Calculated properties

| Crystal | Space group | Method | Average volume per atom [Å³ per atom] |
|---|---|---|---|
| O4SiSn | Cmmm, No. 65 | rigid-ion Morse (force field) | 10 |